Simulation summary

crystal  symmetry  theory  formation enthalpy [eV per atom]
Ga3O3(PO4)  R3m, #160  r2SCAN meta-GGA  -2.2
Fe9MoO16  P3m1, #156  r2SCAN+U  -1.7
Tl2AgNiF5  P4/mmm, #123  r2SCAN+U  -1.9
wurtzite-stannite Cu2CdGeS4  Pmn21  r2SCAN meta-GGA  -0.5
FeScIrO6  P3  r2SCAN+U  -1.9
RbYO2  P6_3/mmc, #194  HSE06 hybrid DFT  -2.8
Sr2TlIn  Fm-3m, #225  r2SCAN meta-GGA  -0.5
Ca2CoSi2O7  P-421m  r2SCAN+U  -3.0